{"compound": "a bilayer of WSiGeN4 (N-Si-N-W-N-Ge-N from the bottom) in AbBcBbA AcCbCcA stacking", "system": "sites lettered from the bottom, anions in capitals", "method": "rev-vdW-DF2", "remark": "not checked against measurements", "energy relative to AbBcBbA BaAcAaB stacking [meV per unit cell]": 78.30, "interlayer spacing between the facing atomic planes [Å]": 3.453, "electrostatic potential step (vacuum above minus below) [mV]": -992.6}
{"compound": "a bilayer of WSiGeN4 (N-Si-N-W-N-Ge-N from the bottom) on WSi2N4 in AbBcBbA CbBaBbC stacking", "system": "sites lettered from the bottom, anions in capitals, strained to a common lattice", "method": "optB86b-vdW", "remark": "not checked against measurements", "energy relative to AbBcBbA BaAcAaB stacking [meV per unit cell]": 43.45, "interlayer spacing between the facing atomic planes [Å]": 3.118, "electrostatic potential step (vacuum above minus below) [mV]": -542.6, "interlayer shear mode of rigid layers [cm-1]": 7.5, "interlayer breathing mode of rigid layers [cm-1]": 25.1}
{"compound": "bilayer of WSiGeN4 (N-Si-N-W-N-Ge-N from the bottom) on MoSi2N4 midway between AbBcBbA BaAcAaB and AbBcBbA CbBaBbC stacking", "system": "anion positions in capital letters, lowest plane first, strained to remove the lattice mismatch", "method": "r²SCAN+rVV10", "remark": "not checked against measurements", "energy relative to AbBcBbA BaAcAaB stacking [meV per unit cell]": 36.88, "interlayer spacing between the facing atomic planes [Å]": 3.088, "electrostatic potential step (vacuum above minus below) [mV]": -558.3}